r2SCAN gives ZnInF3 [Pm-3m] a mean atomic volume of 13.9 Å^3/atom. r2SCANh predicts that monoclinic Sr3H2(BH4)2F2 [C2/m] has a mean atomic volume of 11.0 Å^3/atom. r2SCAN predicts that cubic LiMgHfPd [F-43m] has a mean atomic volume of 16.9 Å^3/atom. r2SCAN+rVV10 gives orthorhombic Y2Ni2Pb [Cmmm] a mean atomic volume of 20.5 Å^3/atom. PBE predicts that cubic PtGeP [P2_13] has a mean atomic volume of 17.5 Å^3/atom. r2SCAN+rVV10 predicts that tetragonal ThGeSe [I4/mmm] has a mean atomic volume of 24.0 Å^3/atom. r2SCAN predicts that RhH [Fm-3m] has a mean atomic volume of 8.1 Å^3/atom. optB86b-vdW gives monoclinic ordered ZrI0.25Cl0.75 [Pm] a mean atomic volume of 24.5 Å^3/atom.